first intermediate in the aqueous cleavage of the Si-N bond of Si(OH)3-NH2 (a cluster model of silicon nitride) by F⁻, 4 further explicit waters, etchant at 1 mol/L, associative path; at this point: adduct; B3LYP-D4/C-PCM; Si–N(leaving group) distance 1.752 Å; new Si–F bond length 1.802 Å; entering group–reaction centre–leaving group bond angle 88 deg